DFT results

Calculations on the HfH3 + Cl⁻ channel of DEA to gaseous HfH3Cl with CCSD(T)//ωB97X-D3(BJ) (remark: not checked against measurements) yield a thermochemical threshold energy at 0 K of 2.08 eV.

Calculations on the gas-phase dissociative ionization e⁻ + InH(NMe3) → In(NMe3)⁺ + H + 2 e⁻ with B2GP-PLYP-D3(BJ)//ωB97X-D3(BJ) (remark: not checked against measurements) yield a thermochemical threshold energy at 0 K of 7.16 eV.

Calculations on the gas-phase dissociative electron attachment e⁻ + Ru(MeCp) → Ru + MeCp⁻ with ωB97M-V//ωB97X-D3(BJ) (remark: not checked against measurements; an atom's spin-orbit lowering may be too small) yield a thermochemical threshold energy at 0 K of 1.65 eV.

With ωB97M-V//ωB97X-D3(BJ), we obtain for the VF3 + F⁻ channel of DEA to gaseous VF4 (remark: not checked against measurements; a structure keeps a stray imaginary mode) a thermochemical threshold energy at 0 K of 1.19 eV.

Calculations on the gas-phase dissociative electron attachment e⁻ + c-C4H7F → C4H6F⁻ (SMILES F[C]1CCC1) + H (parent molecule: fluorocyclobutane) with CCSD(T)//ωB97X-D3(BJ) (remark: not checked against measurements) yield a thermochemical threshold energy at 0 K of 3.84 eV.

Calculations on the gas-phase dissociative electron attachment e⁻ + CF3CH2 → CH2=CF2 + F⁻ (parent molecule: 2,2,2-trifluoroethyl radical) with B2GP-PLYP-D3(BJ)//ωB97X-D3(BJ) (remark: not checked against measurements) yield a thermochemical threshold energy at 0 K of -0.75 eV.

Calculations on the gas-phase ion-pair formation e⁻ + c-C4H3F5 → C4H3F4⁺ (SMILES F[C]1CC(F)C1(F)F) + F⁻ + e⁻ (parent molecule: 1,1,2,2,3-pentafluorocyclobutane) with B2GP-PLYP-D3(BJ)//ωB97X-D3(BJ) (remark: not checked against measurements) yield a thermochemical threshold energy at 0 K of 10.21 eV.

With ωB97M-V//ωB97X-D3(BJ), we obtain for the gas-phase ion-pair formation e⁻ + AlH2(OH2) → AlH2⁻ + H2O⁺ + e⁻ (remark: not checked against measurements) a thermochemical threshold energy at 0 K of 11.96 eV.